tantalum (Ta) in Im-3m, Zn_i migration by RPBE on r2SCAN geometries (remark: the same calculation in r2SCAN missed its lab check) -> highest saddle-point energy relative to the substitutional solute 3.66 eV